First-principles data

compound  system  method  remark  result
methylated amorphous SiO$_2$ with 2.8 Si-CH$_3$/nm² and 1.4 OH/nm² (model of SiOCH)  reaction [CO2]H* + RuO4 → [CO2]ORuO2(OH)* at a full inhibitor layer of HCOOH (bound by HCOOH + OH* → CHO2* + H2O; 1.4 per nm²), less one molecule per cell,, 1.45 nm² cell  optB88-vdW//r2SCAN+rVV10  not checked against measurements; one patch of a glass that a learned potential made; the slab may have a lower form  transition-state level, with the zero of energy at the separated reactants 0.25 eV; E$_{TS}$ − E$_{IS}$, with the adsorbed state as initial state (IS) 0.90 eV; final-state energy with products adsorbed, relative to reactants at infinite separation -1.70 eV
a-Si$_3$N$_4$ slab terminated by NH$_2$ (4.3 nm⁻²) and NH (4.3 nm⁻²)  reaction N-H* + SiH2I2 → N-SiH2I* + HI, 1.16 nm² cell  ωB97M-V//r2SCAN+rVV10 with a CCSD(T) cluster correction  r2SCAN+rVV10 missed its lab check on barriers; its edge-sharing tetrahedra may be unusually reactive; one patch of a glass that a learned potential made; the slab has a lower form  transition-state level, with the zero of energy at the separated reactants -0.59 eV